Computed values

formula  system  theory  remark  result
rs-CaO (16-f.u. supercell, 2 Ca replaced with Zn)  one quasi-random cell, stress-free, space group Fmm2  PBEsol  not checked against measurements  lowest zone-center optical phonon (32-atom cell, no LO-TO splitting) 39 cm-1; highest zone-center optical phonon (32-atom cell, no LO-TO splitting) 488 cm-1
perovskite BaZrO3:Y,Ta (1 Y_Zr + 1 Ta_Zr per 8 f.u.)  lowest arrangement found, stress-free, space group P4/m  PBEsol  not checked against measurements; its force constants are noisier than usual  lowest zone-center optical phonon (40-atom cell, no LO-TO splitting) 43 cm-1; highest zone-center optical phonon (40-atom cell, no LO-TO splitting) 800 cm-1
perovskite PbTiO3 with 2 Zr for Ti in 8 formula units  one quasi-random cell, stress-free, space group P4mm  PBEsol  not checked against measurements; functionals give different forms of the perovskite cell  lowest zone-center optical phonon (40-atom cell, no LO-TO splitting) 43 cm-1; highest zone-center optical phonon (40-atom cell, no LO-TO splitting) 834 cm-1